- triclinic AsTeSe<sub>2</sub> in P1, no. 1: DD-r2SCANH with spin-orbit coupling calculated band gap 1.4 eV
- orthorhombic Tl<sub>2</sub>CuVTe<sub>4</sub> in Fddd, no. 70: DD-r2SCANH with spin-orbit coupling calculated band gap 1.0 eV
- monoclinic KFe<sub>10</sub>GaGe<sub>2</sub>As<sub>2</sub> in Pm, no. 6: r2SCAN calculated band gap 0.0 eV
- InGa3 in I-42d: r2SCAN+rVV10 calculated band gap 0.0 eV
- Cs4Na2Li2Cu2Ga2Se5S3 in C2: HSEsol calculated band gap 2.7 eV
- tetragonal K<sub>2</sub>LiCuTe<sub>2</sub> in P-4m2, no. 115: HSE06+D3 calculated band gap 2.4 eV
- trigonal Ag<sub>2</sub>InAlO<sub>4</sub> in P-3m1, no. 164: HSE06 calculated band gap 2.1 eV
- cubic lutetium sesquiselenide in Ia-3, no. 206: HSE06 calculated band gap 2.8 eV